First-principles data

* monoclinic CsCo3O6 [#12]: DFT-PBEsol lowest Γ-point phonon frequency excluding acoustic modes (imaginary reported as negative) 39.49 cm^-1
* tetragonal Cu2InAlSe4 [#121]: DFT-PBEsol lowest Γ-point phonon frequency excluding acoustic modes (imaginary reported as negative) 54.07 cm^-1
* monoclinic SrInClBr2 [#11]: DFT-PBEsol lowest Γ-point phonon frequency excluding acoustic modes (imaginary reported as negative) 27.53 cm^-1
* tetragonal Nb5Mo4 [#139]: SevenNet-l3i5 (machine-learned potential) lowest Γ-point phonon frequency excluding acoustic modes (imaginary reported as negative) 95.24 cm^-1
* orthorhombic Mn3Al2B2 [#65]: DFT (r2SCAN) (remark: doubtful) lowest Γ-point phonon frequency excluding acoustic modes (imaginary reported as negative) 152.7 cm^-1
* monoclinic Ba2Mg2ScBi4 [#12]: MACE-MPA-0 (machine-learned potential) lowest Γ-point phonon frequency excluding acoustic modes (imaginary reported as negative) 48.01 cm^-1
* trigonal Nb4W3Mo2 [#164]: DFT-PBEsol lowest Γ-point phonon frequency excluding acoustic modes (imaginary reported as negative) 109.2 cm^-1
* trigonal Sr2Ni4GeSi [#164]: PET-OMat-S (machine-learned potential) lowest Γ-point phonon frequency excluding acoustic modes (imaginary reported as negative) 42.14 cm^-1
* tetragonal ZrTi2Nb2N5 [#107]: PET-OMAD-S (machine-learned potential) lowest Γ-point phonon frequency excluding acoustic modes (imaginary reported as negative) 93.44 cm^-1
* AuCuF6 [P21/c]: SevenNet-0 (machine-learned potential) lowest Γ-point phonon frequency excluding acoustic modes (imaginary reported as negative) 42.01 cm^-1
* SrAg2Bi2 [P4/nmm]: MACE-MPA-0 (machine-learned potential) lowest Γ-point phonon frequency excluding acoustic modes (imaginary reported as negative) -32.67 cm^-1
* tetragonal Pd2NiAu [#123]: EAM (force field) lowest Γ-point phonon frequency excluding acoustic modes (imaginary reported as negative) 80.80 cm^-1
* HfFeGe [P4/nmm]: DFT-PBEsol lowest Γ-point phonon frequency excluding acoustic modes (imaginary reported as negative) 88.75 cm^-1
* tetragonal MgSc4Al5 [#123]: PET-OMat-S (machine-learned potential) lowest Γ-point phonon frequency excluding acoustic modes (imaginary reported as negative) 79.16 cm^-1
* HfNb2P [Cmcm]: PET-OMat-S (machine-learned potential) lowest Γ-point phonon frequency excluding acoustic modes (imaginary reported as negative) 89.93 cm^-1
* monoclinic Y4RhNi [#15]: DFT-PBEsol lowest Γ-point phonon frequency excluding acoustic modes (imaginary reported as negative) 25.65 cm^-1
* hexagonal TaCo6Si6 [#191]: PET-OMat-S (machine-learned potential) lowest Γ-point phonon frequency excluding acoustic modes (imaginary reported as negative) -88.87 cm^-1
* orthorhombic Cd2HgS2Te [#44]: Stillinger-Weber (force field) lowest Γ-point phonon frequency excluding acoustic modes (imaginary reported as negative) 67.58 cm^-1
* rhombohedral BaSr2Cu [#166]: DFT-PBEsol lowest Γ-point phonon frequency excluding acoustic modes (imaginary reported as negative) 25.83 cm^-1
* tetragonal CoPt2Cu [#139]: DFT-PBEsol lowest Γ-point phonon frequency excluding acoustic modes (imaginary reported as negative) 108.9 cm^-1
* monoclinic Pd5Al2 [#15]: DFT-PBEsol lowest Γ-point phonon frequency excluding acoustic modes (imaginary reported as negative) 62.34 cm^-1
* hexagonal CaY2Cu6 [#191]: DFT-PBEsol lowest Γ-point phonon frequency excluding acoustic modes (imaginary reported as negative) 95.54 cm^-1
* orthorhombic MoRu6Al5 [#71]: DFT-PBEsol lowest Γ-point phonon frequency excluding acoustic modes (imaginary reported as negative) 121.7 cm^-1
* Hf2NbTe6 [C2/m]: rVV10 lowest Γ-point phonon frequency excluding acoustic modes (imaginary reported as negative) 45.57 cm^-1
* tetragonal ScHfCoZn [#99]: PET-OMat-S (machine-learned potential) lowest Γ-point phonon frequency excluding acoustic modes (imaginary reported as negative) 110.1 cm^-1
* monoclinic Au3Ag8 [#12]: SevenNet-l3i5 (machine-learned potential) lowest Γ-point phonon frequency excluding acoustic modes (imaginary reported as negative) 41.91 cm^-1
* tetragonal Ru2GeSn [#123]: MACE-MPA-0 (machine-learned potential) lowest Γ-point phonon frequency excluding acoustic modes (imaginary reported as negative) 83.87 cm^-1
* tetragonal MgNiP [#129]: DFT-PBEsol lowest Γ-point phonon frequency excluding acoustic modes (imaginary reported as negative) 138.3 cm^-1
* triclinic CsTiSeS2 [#2]: DFT-PBEsol lowest Γ-point phonon frequency excluding acoustic modes (imaginary reported as negative) 38.46 cm^-1
* orthorhombic LaCuO3 [#57]: DFT-PBEsol lowest Γ-point phonon frequency excluding acoustic modes (imaginary reported as negative) 65.69 cm^-1
* CaRuP [P4/nmm]: DFT-PBEsol lowest Γ-point phonon frequency excluding acoustic modes (imaginary reported as negative) 158.8 cm^-1
* tetragonal V8Ir [#139]: DFT-PBEsol lowest Γ-point phonon frequency excluding acoustic modes (imaginary reported as negative) 132.2 cm^-1